Calculated properties

Calculations on Ca2Pd4AuGa3 (P-4m2, No. 115) with r²SCAN yield a states at the Fermi level of 0.36 per eV per atom.